Computed values

compound & space group & theory & heat of formation [eV/atom] & observed \\
\hline
CsBaBi & P4/nmm, #129 & r2SCAN & -0.89 & - \\
TaWPS & Pmm2, #25 & r2SCAN & -0.59 & - \\
LiAgGa2S4 & Pmn21, #31 & r2SCAN & -0.90 & - \\
Ca7Si16O39 & R3, #146 & r2SCAN & -3.11 & - \\
CsSi8H & P21/m, #11 & HSEsol & -0.01 & - \\
BaBe2S3 & Cmcm, #63 & r2SCAN & -1.61 & - \\
K2PtTe & P63/mmc & r2SCAN+rVV10 & -0.56 & - \\
Li2SiSb & P4/mmm, #123 & r2SCAN & -0.24 & - \\
MgSc4Te4Se & R3m, #160 & r2SCAN+rVV10 & -1.33 & - \\
Be4TeO7 & F-43m, #216 & r2SCAN & -2.36 & - \\
CsCo2As2 & P-3m1 & r2SCAN & -0.20 & - \\
Ba2Pd & I41/amd, #141 & r2SCAN & -0.43 & - \\
Hf14Zr2C9 & P3m1 & PBEsol & -0.74 & - \\
K10Zn4Ge4Se3S14 & I-4m2 & HSE06 & -1.04 & - \\
SrZnSb2 & Pnma, #62 & r2SCAN+rVV10 & -0.69 & - \\
beryllium sulfide & Cmc21, #36 & HSE06 & -1.12 & BeS (F-43m): formation enthalpy = -55.8 kcal/mol, or -1.21 eV/atom (298 K) \\
InMoO4 & Cmmm, #65 & r2SCAN+U & -1.96 & - \\
TiTaReOs & R-3m, #166 & r2SCAN & -0.63 & - \\
CuPtCrO4 & P4122, #91 & r2SCAN+U & -1.27 & - \\
Mg4Hf11N16 & I4/mmm, #139 & r2SCAN & -1.77 & - \\
hcp gold & P63/mmc, #194 & r2SCAN & 0.00 & - \\
Rh2InP & Pmmn, #59 & r2SCAN & -0.73 & - \\
ThFeCo3Sn3Sb9 & R3, #146 & r2SCAN+rVV10 & -0.20 & - \\
Zr6InSb & Pm-3, #200 & r2SCAN & -0.38 & - \\